Computed values

Ni<sub>4</sub>Ti<sub>2</sub>ZrHfSi<sub>4</sub> (space group #8), uniaxial [100] strain of +2.4%, laterally clamped
functional: r2SCAN meta-GGA
mean distance to the closest neighbouring atom: 2.425 angstrom
shortest Zr nearest-neighbour distance: 2.656 angstrom
longest Zr–neighbour distance in the first coordination sphere: 3.195 angstrom

PbCuSc (space group #189), +1.6% biaxial strain parallel to (10-10), zero out-of-plane strain
functional: r2SCAN meta-GGA
mean distance to the closest neighbouring atom: 2.821 angstrom
shortest Pb nearest-neighbour distance: 2.722 angstrom
longest Pb–neighbour distance in the first coordination sphere: 3.014 angstrom

V<sub>2</sub>CuO<sub>6</sub> (space group #2), uniaxial [001] strain of +2%, laterally clamped
functional: HSE06 hybrid DFT
mean distance to the closest neighbouring atom: 1.722 angstrom
shortest O nearest-neighbour distance: 1.630 angstrom
longest O–neighbour distance in the first coordination sphere: 1.993 angstrom

Zn3Se2Te (space group I-4m2), +3% uniaxial strain along [100], other dimensions held
functional: HSE06 hybrid DFT
mean distance to the closest neighbouring atom: 2.530 angstrom
shortest Se nearest-neighbour distance: 2.501 angstrom
longest Se–neighbour distance in the first coordination sphere: 2.531 angstrom